Simulation summary

(111)-oriented L12-ordered Fe3Pt surface, 6.4 Å thick
functional: PET-OMat-S (machine-learned potential)
surface formation energy: 1.96 J/m²